Simulation summary

Q: What does rSCAN give for a 2D form of InSe (biaxially strained in plane by +1.2%)?
A: The electron effective mass m* is 0.19 mₑ.

Q: What does PBEsol give for ordered AlP$_{0.875}$As$_{0.125}$ [Cm, monoclinic] (remark: doubtful)?
A: The electron effective mass m* is 0.20 mₑ.

Task: estimate the PBEsol result for AlN [Fm-3m, cubic] (P = 6 GPa).
Answer: electron effective mass m* 0.40 mₑ

When SnO2 (P42/mnm) is measured, the electron mass is 0.3 m_e (density-of-states).
Task: estimate the r2SCAN result for SnO$_{2}$ [P6$_{2}$22, hexagonal].
Answer: electron effective mass m* 0.36 mₑ

Task: estimate the LAK result for SnPtS$_{2}$Se$_{2}$ [P-3m1, trigonal].
Answer: electron effective mass m* 0.36 mₑ

Task: estimate the RPBE+D3 result for ordered In$_{0.5}$Ga$_{0.5}$S$_{0.375}$Se$_{0.625}$ [P3m1, trigonal] (shear strain of +6.75% between the [1-100] and [0001] directions) (remark: doubtful: the cell's symmetry or starting geometry may have kept it from a lower structure).
Answer: electron effective mass m* 0.14 mₑ

Task: estimate the PBEsol result for ordered Cd$_{0.25}$Zn$_{0.75}$O [Amm2, orthorhombic] (remark: doubtful: the gap is so narrow that the bands may be inverted).
Answer: electron effective mass m* 0.09 mₑ

Q: What does PBEsol give for ordered Cs$_{0.5}$Rb$_{0.5}$GeCl$_{3}$ [Pm, monoclinic] (uniaxial strain ε = +1.6% along [100])?
A: The electron effective mass m* is 1.25 mₑ.

Task: estimate the LDA result for GaAsP$_{2}$S$_{6}$ [R3, rhombohedral].
Answer: electron effective mass m* 0.97 mₑ

Task: estimate the LAK result for ordered Mg$_{0.6}$Zn$_{0.4}$O [R-3m, rhombohedral] (P = 2 GPa).
Answer: electron effective mass m* 0.36 mₑ

Task: estimate the PBEsol result for YSc$_{2}$AlN$_{4}$ [I-4m2, tetragonal] ((001)-plane biaxial strain: -0.75%) (remark: doubtful: the gap is so narrow that the bands may be inverted).
Answer: electron effective mass m* 0.18 mₑ

In the lab, unstrained ZnSe (zincblende, F-43m) shows an electron mass of 0.14 m_e (300 K).
Q: What does RPBE give for 6H-ZnSe (uniaxial strain ε = -1.5% along [1-100])?
A: The electron effective mass m* is 0.11 mₑ.